First-principles data

Within HISS, MnCo₂La₆ (space group P3̄1m) is found to have a mean atomic volume of 31.4 Å3/atom. Within HSE06 hybrid DFT, Ti3MoAl2 (space group P-3m1) (+1.5% uniaxial strain along [0001], other dimensions held) (remark: doubtful: the average over energy may be far from the value at the Fermi level itself, and can even change the other way) is found to have an electronic density of states near the Fermi level (within about 0.2 eV) of 0.212 states/eV per atom. GaAlRb₂S₄ (space group C2) was studied in HSE06 hybrid DFT (remark: doubtful: the cell may not be fully relaxed), where its theoretical minimum direct band gap equals 4.241 eV. Sr₄Ba₂N₃H₃ (space group C2/m) (+0.5% biaxial strain in the (010) plane) was studied in r2SCAN meta-GGA, where its mean atomic volume equals 20.8 Å3/atom.